Calculated properties

* ZrS2 (zirconium(IV) sulfide), Se_S center in a sheet, Se doping level: 5.56%: r2SCAN meta-GGA valence band maximum below the vacuum level 6.75 eV
* CoPSe in Pbca, (001) surface, 11.1 Å film: HSE06 hybrid DFT valence band maximum below the vacuum level 5.38 eV
* In4AlP3Sb2 in I-4m2, (100) surface, 8.6 Å film: r²SCAN+D3(BJ)-ATM valence band maximum below the vacuum level 4.90 eV
* MgCdSSe in Pmc21, (010) surface, 21.5 Å film: r2SCAN meta-GGA valence band maximum below the vacuum level 6.38 eV
* Ti2Sn3S4Se6 in Cm, no. 8, free-standing 2D crystal, number of layers: 2: vdW-DF-cx valence band maximum below the vacuum level 5.93 eV
* wurtzite AlP in P63mc, (11-20) surface, 15.4 Å film: HSE06@PBE valence band maximum below the vacuum level 6.13 eV
* ScOBr (scandium oxybromide), free-standing 2D crystal: r2SCAN meta-GGA valence band maximum below the vacuum level 7.62 eV
* Cs2NaTiCl6 in Fm-3m, no. 225, (110) surface plane, 10.9-Å-thick slab: r2SCAN meta-GGA valence band maximum below the vacuum level 4.60 eV
* Zr2S3Se, free-standing 2D crystal: r²SCAN+D3(BJ)-ATM valence band maximum below the vacuum level 6.48 eV
* Cs2PtHgBr6 in I4/mmm, no. 139, (100) surface plane, 7.8-Å-thick slab: GGA-PBEsol valence band maximum below the vacuum level 5.65 eV
* scheelite-type calcium molybdate, (001) surface plane, 5.7-Å-thick slab: HSE06@PBE valence band maximum below the vacuum level 8.52 eV
* Rb2PdSe2 in Immm, no. 71, (100) surface plane, 7.6-Å-thick slab: TASK valence band maximum below the vacuum level 2.49 eV
* SrNiH6 in R-3m, no. 166, (11-20) surface plane, 11.6-Å-thick slab: DFT-LDA valence band maximum below the vacuum level 5.66 eV
* In3GaPSb3 in R3m, no. 160, (11-20) surface plane, 4.4-Å-thick slab: HISS valence band maximum below the vacuum level 5.54 eV
* Pb4SnS5 in I4/m, no. 87, (100) surface plane, 4.6-Å-thick slab: HISS+SOC valence band maximum below the vacuum level 4.89 eV
* SrTiN2 in P4/nmm, (100) surface, 9.6 Å film: r2SCAN meta-GGA valence band maximum below the vacuum level 3.51 eV
* LaCu2InO4 in P-3m1, no. 164, (11-20) surface plane, 7.2-Å-thick slab: r2SCAN meta-GGA valence band maximum below the vacuum level 4.12 eV
* FeP4 in C2221, (110) surface, 8.9 Å film: DFT-LDA valence band maximum below the vacuum level 5.50 eV
* P2WO8, free-standing 2D crystal: r²SCAN+rVV10 valence band maximum below the vacuum level 10.06 eV
* Zr2NiS4 in Cm, no. 8, (010) surface plane, 5.5-Å-thick slab: HSE06 hybrid DFT valence band maximum below the vacuum level 5.13 eV
* Sr2Bi2O2S3 in C2/m, no. 12, (010) surface plane, 4.0-Å-thick slab: HISS valence band maximum below the vacuum level 6.27 eV
* Fr2AsOF5 in I4mm, no. 107, (100) surface plane, 6.4-Å-thick slab: DFT-LDA valence band maximum below the vacuum level 5.98 eV
* InB2P2As in P3m1, no. 156, (11-20) surface plane, 3.5-Å-thick slab: SCAN+rVV10 valence band maximum below the vacuum level 5.71 eV
* AgAsO3 in C2/m, (110) surface, 4.1 Å film: GGA-PBEsol valence band maximum below the vacuum level 6.28 eV
* Ni2PtF8, (001) surface slab, roughly 8 angstroms thick, using the ordered phase's crystallographic axes, outermost fluorine atoms replaced by chlorine: HISS valence band maximum below the vacuum level 9.04 eV
* AcZnAsO in P4/nmm, no. 129, (100) surface plane, 8.3-Å-thick slab: HSEsol valence band maximum below the vacuum level 3.98 eV
* PbFAt, Sb_Pb center in a sheet, 1 of 8 replaced: HSE03 (remark: doubtful) valence band maximum below the vacuum level 5.33 eV
* Li2MgZnN2 in R3m, no. 160, (11-20) surface plane, 8.7-Å-thick slab: HSE06 hybrid DFT valence band maximum below the vacuum level 4.38 eV
* MgAg2TiSe4 in I-4, no. 82, (100) surface plane, 14.8-Å-thick slab: optB86b-vdW valence band maximum below the vacuum level 6.09 eV
* Hg3S2Se in Cc, no. 9, (010) surface plane, 19.0-Å-thick slab: r²SCAN+D3(BJ)-ATM valence band maximum below the vacuum level 5.61 eV
* InGa2AlO6 in C2/c, no. 15, (010) surface plane, 9.0-Å-thick slab: GGA-PBEsol valence band maximum below the vacuum level 6.68 eV
* InGa3Se3S, Fe substituting for Ga (next to 1 In, 1 S and 2 Se) in a sheet, 1 in 12: HSE06 hybrid DFT valence band maximum below the vacuum level 6.39 eV